First-principles data

monoclinic Sn4GeSi3 in Pm, -3% [010] uniaxial strain
functional: PBE+SOC
density of states within about 0.2 eV of the Fermi energy: 0.097 states/eV per atom

rhombohedral TaVC2 in R-3m
functional: optB88-vdW
density of states within about 0.2 eV of the Fermi energy: 0.432 states/eV per atom
Fermi velocity averaged over the Fermi surface: 4.646 10⁵ m/s

cubic perovskite SrCoO3 in Pm-3m, -1% biaxial strain in the (001) plane
functional: DFT (PBE)
density of states within about 0.2 eV of the Fermi energy: 0.638 states/eV per atom
spin polarization ratio near the Fermi energy: -74.99 %
maximum spin magnetic moment on a single atom: 1.899 μ_B
expt.: SrCoO3 (cubic perovskite, Pm-3m): ordered moment 2.5 μB (single crystal, for Co, high-pressure synthesis)

monoclinic W5Mo3 in P2, at 4 GPa
functional: AM05
density of states within about 0.2 eV of the Fermi energy: 0.492 states/eV per atom

ZrPbPBr, sheet
functional: DFT (PBEsol)
density of states within about 0.2 eV of the Fermi energy: 0.394 states/eV per atom

NbSSe, sheet, uniaxially strained in-plane by +4.5%, normal to a shortest lattice vector
functional: r2SCAN meta-GGA
density of states within about 0.2 eV of the Fermi energy: 0.911 states/eV per atom

hexagonal Mn2SSe in P-6m2, +1% [1-100] uniaxial strain
functional: DFT (PBEsol)
remark: doubtful
density of states within about 0.2 eV of the Fermi energy: 0.198 states/eV per atom

orthorhombic Y2Zr3Al3 in Amm2, (010)-plane biaxial strain: -1%
functional: DFT (PBE)
density of states within about 0.2 eV of the Fermi energy: 0.833 states/eV per atom
strain energy per atom: 0.663 meV per atom
mean in-plane normal stress in the tension-positive convention: -0.633 GPa

orthorhombic Fe2CoPtNi4 in Pmmm
functional: LAK
density of states within about 0.2 eV of the Fermi energy: 0.325 states/eV per atom
spin polarization ratio near the Fermi energy: -24.95 %
maximum spin magnetic moment on a single atom: 3.212 μ_B

InBSb2 in R3m
functional: rSCAN
density of states within about 0.2 eV of the Fermi energy: 0.184 states/eV per atom
Fermi velocity averaged over the Fermi surface: 4.513 10⁵ m/s

orthorhombic AuO2 in Cmcm
functional: rVV10
density of states within about 0.2 eV of the Fermi energy: 0.785 states/eV per atom
VRH shear modulus G: 26.50 GPa
VRH Young's modulus: 67.41 GPa
νH: 0.272

tetragonal SrCu2Ge2 in I4/mmm
functional: PW91
density of states within about 0.2 eV of the Fermi energy: 0.313 states/eV per atom

NiSi2 in Fm-3m, +1.2% uniaxial strain along [001]
functional: DFT (PBEsol)
density of states within about 0.2 eV of the Fermi energy: 0.298 states/eV per atom
Fermi velocity averaged over the Fermi surface: 6.643 10⁵ m/s
strain energy per atom: 0.338 meV per atom
tension-positive uniaxial stress: 0.945 GPa

CuPt-ordered Ga2AsSb, at 1.5 GPa
functional: DFT (PBE)
density of states within about 0.2 eV of the Fermi energy: 0.024 states/eV per atom

tetragonal Fe3Co2Pt in P4/mmm
functional: DFT (PBEsol)
density of states within about 0.2 eV of the Fermi energy: 0.717 states/eV per atom
spin polarization ratio near the Fermi energy: -52.07 %
maximum spin magnetic moment on a single atom: 2.755 μ_B

rhombohedral Sb in R-3m, at 3 GPa
functional: DFT (PBE)
remark: doubtful: the k-mesh, or the interpolation on it, may be too coarse
density of states within about 0.2 eV of the Fermi energy: 0.079 states/eV per atom
ħω_p (directional average): 2.599 eV
intraband plasma frequency ωp (E ∥ ab): 2.859 eV
bare c-axis plasma frequency ωp,c: 1.978 eV
⟨ρλ⟩ (orientational average): 66.69 10⁻¹⁶ Ω m²
basal-plane ρλ: 57.45 10⁻¹⁶ Ω m²

rhombohedral GeCSi6 in R3, (0001)-plane biaxial strain: -2%
functional: GFN1-xTB (tight binding)
density of states within about 0.2 eV of the Fermi energy: 0.238 states/eV per atom
strain energy per atom: 6.088 meV per atom
mean in-plane normal stress in the tension-positive convention: -2.780 GPa

orthorhombic Ni2GaAs in Pmc2_1
functional: DFT (PBEsol)
density of states within about 0.2 eV of the Fermi energy: 0.347 states/eV per atom

cubic MnPtAlSn in F-43m
functional: DFT (PBEsol)
density of states within about 0.2 eV of the Fermi energy: 0.554 states/eV per atom
Fermi velocity averaged over the Fermi surface: 3.069 10⁵ m/s
spin polarization ratio near the Fermi energy: -27.56 %
maximum spin magnetic moment on a single atom: 3.621 μ_B

GaAlNAs in Pmm2, -1% uniaxial strain along [001]
functional: SCAN
density of states within about 0.2 eV of the Fermi energy: 0.114 states/eV per atom

white tin (Sn), (001)-plane biaxial strain: -3%
functional: DFT (PBEsol)
density of states within about 0.2 eV of the Fermi energy: 0.431 states/eV per atom
Fermi velocity averaged over the Fermi surface: 12.94 10⁵ m/s
strain energy per atom: 21.53 meV per atom
mean in-plane normal stress in the tension-positive convention: -4.388 GPa

B2 MgY
functional: DFT (PBE)
density of states within about 0.2 eV of the Fermi energy: 1.219 states/eV per atom
Fermi velocity averaged over the Fermi surface: 3.252 10⁵ m/s

HfNi2Sb in P63/mmc
functional: r2SCAN meta-GGA
density of states within about 0.2 eV of the Fermi energy: 0.653 states/eV per atom

orthorhombic WNb6 in Fmmm, -1.2% [100] uniaxial strain
functional: DFT (PBEsol)
density of states within about 0.2 eV of the Fermi energy: 1.190 states/eV per atom
strain energy per atom: 1.641 meV per atom
tension-positive uniaxial stress: -2.134 GPa

L12 NbRu3
functional: DFT (PBEsol)
density of states within about 0.2 eV of the Fermi energy: 1.091 states/eV per atom
Fermi velocity averaged over the Fermi surface: 4.969 10⁵ m/s

monoclinic TiTaWSi6 in P2, +3% uniaxial deformation along [001], cell otherwise fixed
functional: DFT (PBEsol)
density of states within about 0.2 eV of the Fermi energy: 0.353 states/eV per atom
strain energy per atom: 13.78 meV per atom
tension-positive uniaxial stress: 10.38 GPa

trigonal VSe2 in P-3m1
functional: LDA (VWN)
density of states within about 0.2 eV of the Fermi energy: 0.792 states/eV per atom
Fermi velocity averaged over the Fermi surface: 3.091 10⁵ m/s
maximum spin magnetic moment on a single atom: 0.000 μ_B

LiCdH2 in P4/mmm, at 5 GPa
functional: r2SCAN+D3(BJ)
density of states within about 0.2 eV of the Fermi energy: 0.152 states/eV per atom
Fermi velocity averaged over the Fermi surface: 9.674 10⁵ m/s

orthorhombic Ag2NiSn in Pmm2, (001)-plane biaxial strain: +1.5%
functional: DFT (PBE)
density of states within about 0.2 eV of the Fermi energy: 0.538 states/eV per atom
strain energy per atom: 2.297 meV per atom
mean in-plane normal stress in the tension-positive convention: 1.356 GPa

cubic MnZn in Pm-3m, under biaxial strain of +2% in the (110) plane, other dimensions fixed
functional: r2SCAN meta-GGA
density of states within about 0.2 eV of the Fermi energy: 0.447 states/eV per atom
Fermi velocity averaged over the Fermi surface: 6.876 10⁵ m/s
spin polarization ratio near the Fermi energy: -39.00 %
maximum spin magnetic moment on a single atom: 3.922 μ_B
expt.: unstrained Mn0.50Zn0.50 (alloy, β1, CsCl type, Pm-3m): ordered moment 3.4 μB (for Mn, canted, total Mn moment, neutron diffraction)

NbSi in Cmmm
functional: AM05
density of states within about 0.2 eV of the Fermi energy: 0.511 states/eV per atom
Fermi velocity averaged over the Fermi surface: 7.357 10⁵ m/s

hexagonal SiGe in P6_3/mmc
functional: GFN1-xTB (tight binding)
density of states within about 0.2 eV of the Fermi energy: 0.495 states/eV per atom
Fermi velocity averaged over the Fermi surface: 6.305 10⁵ m/s
energy per atom referenced to the R-3m structure: 371.7 meV per atom